DFT results

At the r2SCAN on HSE06 geometries level, the complex formed by an indium-on-hafnium substitution and a tin-on-hafnium substitution in m-hafnium(IV) oxide (charge 0, spin 1/2, about C1 symmetry, nucleus: Sn with 7 O at 2.03 to 2.44 Å, part of the defect, 5.22 Å from the atom with the most spin) (remark: a lower, rearranged state exists) shows a net spin on the atom (in its Voronoi cell) of 0.000 electrons.
According to r2SCAN, polar orthorhombic (Pca21) Hf0.25Zr0.75O2 with Sr on 3.12% of the cation sites and compensating vacancies on 1.56% of the O sites (stress-free, one quasi-random Zr24Hf7SrO63 cell, uniform polarization reversal with oxygen crossing the cation planes, through Pbcm) (remark: not checked against measurements) has a switching barrier of 146.5 meV per formula unit, an energy of the reversed state relative to the start, with the dopants left in place of 0.4 meV per formula unit and a spontaneous polarization (half the charge switched along c) of 66.0 μC/cm².
According to PBEsol (partly with r2SCAN force constants) + T-matrix and Boltzmann transport, a carbon-on-beryllium substitution in wurtzite beryllium monoxide (defect charge -2, off-center C resembling an interstitial next to a vacancy, scattering by free carriers excluded, 1e20 defects per cm³, mean over crystal directions) (remark: the same calculation in r2SCAN missed its lab check on dopants that give free carriers) has a lattice thermal conductivity at 300 K (with only the defect's mass change) of 362 W/(m K).
At the RPBE on r2SCAN geometries level, one impact of a neutral 75 eV Ar atom on bare Ru(0001) (incident along the normal, aimed at a point 0.1 Å from the highest Ru atom, on a line that passes 0.10 Å from Ru at the top and 1.48 Å from Ru 2.0 Å below the top, slab at 0 K) (remark: not checked against measurements; not converged with the k-mesh; one trajectory, not a mean) shows a lasting energy change (of the relaxed slab and whatever left it, at rest, over the untouched slab and the free projectile) of 5.43 eV.
According to r2SCAN+rVV10, polar orthorhombic (Pca21) ZrO2 with Sr on 6.25% of the cation sites and compensating vacancies on 3.12% of the O sites ((001) film at -2% biaxial strain, one quasi-random Zr30Sr2O62 cell, uniform polarization reversal with oxygen crossing the cation planes, through Pbcm) has a volume per cation site (at the transition state) of 33.33 Å³ and a theoretical band gap (at the transition state) of 3.6 eV.
According to DD-r2SCAN, Sb on In's site in zinc-blende InP (space group F-43m) (net spin 0 μB at charge +2 and 1 μB at charge +1) (remark: such values missed their lab check) has a relaxation energy (charge +2, from the geometry of charge +1) of 0.28 eV, a Huang Rhys factor (charge +2, from the geometry of charge +1) of 11, an effective phonon energy (charge +2, along the +2/+1 configuration coordinate) of 25 meV, a relaxation energy (charge +1, from the geometry of charge +2) of 0.28 eV, a Huang Rhys factor (charge +1, from the geometry of charge +2) of 11 and an effective phonon energy (charge +1, along the +2/+1 configuration coordinate) of 24 meV.
According to r2SCAN-D4//ωB97X-D3(BJ), the bimolecular gas-phase exchange Ti(CH3)I3 + Al(CH3)3 → Ti(CH3)2I2 + Al(CH3)2I (remark: not checked against measurements; the saddle lies below the separated products; a lower saddle may exist) has an activation enthalpy at 298 K (from separated reactants, singlet path) of -5.8 kJ/mol.
At the r2SCAN+rVV10 level, 4-atom Ru cluster on α-SiO2(101) (cristobalite) with a surface Cl density of 4.9 nm⁻² (remark: this method missed its lab check; reactions weren't searched for, so a lower one may exist) shows an energy of a form that breaks surface bonds, relative to the lowest intact form of -2.01 eV.
At the r2SCAN molecular dynamics level, the recoil ejection of N from the surface of initially bare Cu(111), then modified (added N: 18.2 per nm²) (kick along the outward normal to the N atom, which has 4 N-Cu bonds to the surface and is outermost, 0.66 nm² cell at 0 K) (remark: this method missed its lab check on differences between elements' cohesive energies; may be off, as the trajectory didn't conserve energy well) shows a threshold recoil energy of 6.19 eV and a ratio of the threshold recoil energy to the frozen-atom removal energy of 1.11.
According to optB86b-vdW on r2SCAN geometries, Fe migration by the vacancy mechanism in ZrC (space group Fm-3m) (on C's site, paired with a vacancy of C) (remark: the same calculation in r2SCAN missed its lab check) has an activation energy of diffusion at a fixed vacancy concentration of 1.82 eV.
According to r2SCAN-D4//ωB97X-D3(BJ), the gas-phase dissociative ionization e⁻ + CoCp(PMe3) → CoCp + PMe3⁺ + 2 e⁻ (remark: not checked against measurements) has a thermochemical threshold energy at 0 K of 9.82 eV.
According to HSE06 (relaxed in HSE06), an O vacancy in amorphous In-Hf-Zn oxide (In:Hf:Zn = 3:1:2) (mean over sites, Fermi level at the conduction band minimum, against ½O2) (remark: a learned potential made the glass; not checked against measurements) has a formation energy (charge +2) of 3.17 eV.